Simulation summary

LDA run on GaNbO4 [C2/m, monoclinic] (remark: doubtful) finished: hole conductivity effective mass (directional harmonic mean) = 2.748 m0